We ran r²SCAN + SOC on BaCuP<sub>3</sub>Si<sub>2</sub> (space group #11) (remark: The undoped crystal's own electrons and holes change the coefficient by 10 μV/K or more up to 10¹⁸ per cm³ at 900 K, and the second set's often at heavier doping and lower temperature too. Those values hang on the gap, and on giving electrons and holes the same relaxation time. r2SCAN usually makes a gap too narrow. HSE06 gives these bands a gap of 1.13 eV) and found that its intrinsic S at T = 600 K (DOS scattering model) is -373 μV/K and its intrinsic S at T = 900 K (DOS scattering model) is -297 μV/K.

We ran r2SCAN meta-GGA on FeAl (space group P4/mmm) (at 300 K) and found that its force from third-order IFCs as % of that from second-order IFCs at classical thermal displacements is 14, its 100 × τ<sub>4ph</sub>⁻¹/τ<sub>total</sub>⁻¹ for heat-carrying modes is 12 and its percentage of lattice thermal conductivity from wave-like tunnelling is 2.

We ran r2SCAN meta-GGA on olivine GeNaO<sub>4</sub>Y (evaluated at temperature T = 600 K) and found that its κ<sub>L</sub> along a in a single 100 nm grain is 2.0 W/(m K), its lattice thermal conductivity along the b axis within a single 100 nm grain is 2.6 W/(m K) and its phonon thermal conductivity in the c direction inside one 100 nm grain is 2.1 W/(m K).

We ran r²SCAN+rVV10 on Cu<sub>2</sub>HgSeSiTe<sub>3</sub> (space group #8) (remark: without LO-TO splitting) and found that its highest optical phonon frequency at Γ is 376 cm-1.

We ran HSE06 + SOC on holes in Mg<sub>2</sub>O<sub>3</sub>Sr (space group #71) and found that its Seebeck coefficient at 600 K and a carrier concentration of 1e+18 cm⁻³ is 634 μV/K, its Seebeck coefficient at 600 K and a carrier concentration of 1e+19 cm⁻³ is 437 μV/K, its Seebeck coefficient at 600 K and a carrier concentration of 1e+20 cm⁻³ is 251 μV/K and its Seebeck coefficient at 600 K and a carrier concentration of 1e+21 cm⁻³ is 139 μV/K.

When copper selenophosphate (space group #121) is calculated with r2SCAN meta-GGA, the mean phonon frequency ⟨ω⟩ for Cu atoms is 122 cm-1, the mean phonon frequency ⟨ω⟩ for P atoms is 310 cm-1 and the mean phonon frequency ⟨ω⟩ for Se atoms is 155 cm-1.

We ran r²SCAN+rVV10 on lanthanum oxide iodide (space group #129) and found that its mean phonon frequency ⟨ω⟩ for La atoms is 135 cm-1, its mean phonon frequency ⟨ω⟩ for O atoms is 366 cm-1 and its mean phonon frequency ⟨ω⟩ for I atoms is 78 cm-1.

We ran r2SCAN meta-GGA on barium hexatitanate (space group #2) and found that its average linear thermal expansion coefficient at room temperature is 9.1 ppm/K, its mean coefficient of linear thermal expansion from 300 to 1000 K is 10.4 ppm/K, its fully quasi-harmonic thermal expansion coefficient at room temperature is 9.6 ppm/K, its Grüneisen parameter γ at room temperature is 1.34, its thermal pressure slope α<sub>V</sub>·K<sub>T</sub> at room temperature is 3.6 MPa/K and its relative volume increase due to zero-point motion is 0.69 % of volume.

When Br<sub>6</sub>CaRb<sub>4</sub> (space group #167) is calculated with r²SCAN+rVV10, the Rb RMS displacement per axis at 0 K is 0.058 Å, the Ca RMS displacement per axis at 0 K is 0.054 Å and the Br RMS displacement per axis at 0 K is 0.055 Å.

When FeO<sub>10</sub>P<sub>2</sub>Ti<sub>2</sub> (space group #14) is calculated with r²SCAN+U and HSE06, the frequency of the most intense IR-active phonon is 657 cm-1, the intensity of the strongest IR band is 3582 km/mol, the sum of infrared (IR) band intensities is 20155 km/mol and the highest longitudinal-optic (LO) polar mode frequency is 1223 cm-1.

We ran r²SCAN+rVV10 on PSr (space group #189) and found that its Sr RMS displacement per axis at 0 K is 0.042 Å and its P RMS displacement per axis at 0 K is 0.054 Å.

When AsBePSn (space group #24) is calculated with r²SCAN + SOC (remark: The undoped crystal's own electrons and holes change the coefficient by 10 μV/K or more up to 10¹⁸ per cm³ at 900 K, and the second set's often at heavier doping and lower temperature too. Those values hang on the gap, and on giving electrons and holes the same relaxation time. r2SCAN usually makes a gap too narrow. HSE06 gives these bands a gap of 1.33 eV), the undoped electrical conductivity over relaxation time at 600 K is 0.00043 ×10¹⁸ per Ω m s and the undoped electrical conductivity over relaxation time at 900 K is 0.020 ×10¹⁸ per Ω m s.